Simulation summary

Li3N (lithium nitride) (Cmcm); B1WC; lowest photon energy hν with α ≥ 10 μm⁻¹ 3.633 eV; R(589 nm) 14.40 %; real part of the complex refractive index at 589 nm 2.223; extinction coefficient at 589 nm 0.000; real part of the complex refractive index at 193 nm 1.435; extinction coefficient at 193 nm 1.886 [expt.: Li3N (P6/mmm): refractive index = 2.12 (at 589 nm, only one index listed)]